Simulation summary

| crystal | space group | case | functional | result |
|---|---|---|---|---|
| Y5Ge3 | P63/mcm | Ga substituting for Ge, 1 in 12 | PBEsol | substitution energy 0.91 eV |
| AgZnPS3O | P1 | - | HSE06 | theoretical band gap 3.39 eV |
| Fe2Co2PtNi(10-10) surface | P-3m1 | slab thickness = 14.0 Å | HSE06 | work function 4.09 eV |
| Hf3Cu4Si4 | C2/m | gallium dopant on a silicon site (Ga_Si) (3-fold site), 1 out of 12 | r2SCAN | substitution energy 0.24 eV |